Simulation summary

Within derived from the RPA on a second structure type (on r²SCAN's orbitals), NiRhAs [P4/nmm, No. 129] is found to have an abs(E_RPA − E_RPA(half-Heusler)) of 15 meV per atom.
Within derived from the RPA on a second structure type (on r²SCAN's orbitals), RhPdAs [P4/nmm, No. 129] is found to have an abs(E_RPA − E_RPA(half-Heusler)) of 115 meV per atom.
Within derived from the RPA on a second structure type (on r²SCAN's orbitals), LiMgAs [P4/nmm, No. 129] is found to have an abs(E_RPA − E_RPA(half-Heusler)) of 140 meV per atom.